Calculated properties

LiSiBO₄ (C222₁)
functional: DD-r2SCANH
computed bandgap energy: 10.82 eV

Na₅Sc₃O₆F₂ (R3̄m)
functional: GW (G0W0@r2SCAN)
computed bandgap energy: 7.15 eV